Calculated properties

Mo3Nb5 (Cmmm) by DFT (r2SCAN) => density of states within about 0.2 eV of the Fermi energy 0.811 states/eV per atom
RuPtO4 (Cmmm), at 6 GPa by hybrid DFT (HSE06) (remark: doubtful: the run may have ended in a false, metastable or unconverged electronic or spin state) => density of states within about 0.2 eV of the Fermi energy 0.220 states/eV per atom